Simulation summary

Compound & Functional & Remark & Ideal work of separation (unrelaxed) [J/m2] & Monolayer–substrate separation [Å] & WF of the contact [eV] & Vacuum level with the sheet relative to that without it [eV] \\
\hline
1L-PtS2/Rh (111) interface & r2SCAN+rVV10 & - & 2.015 & 2.037 & 5.232 & 0.190 \\
1L-SnSe2/TiS2 interface & r2SCAN+rVV10 & - & 0.245 & 3.314 & 6.003 & -0.209 \\
1L-PtSe2/TiC (100) interface & r2SCAN+rVV10 & - & 0.703 & 2.716 & 4.638 & 0.120 \\
1L-ZrS3/Co (0001) interface & r2SCAN+rVV10 & the sheet didn't stay whole & 2.383 & 1.937 & 5.171 & -0.345 \\
1L-Bi2Se3/TiTe2 interface & r2SCAN+rVV10 & - & 0.248 & 3.479 & 5.006 & 0.040 \\
1L-h-BN/Ru (10-10) interface & r2SCAN+rVV10 & - & 0.772 & 2.653 & 4.881 & -1.225 \\
1L-SnO/Nb (100) interface & r2SCAN+rVV10 & the sheet didn't stay whole & 1.938 & 2.59 & 3.639 & 0.531 \\
monolayer antimonene on Fe(110) & r2SCAN+rVV10 & - & 1.673 & 2.359 & 5.028 & -0.674 \\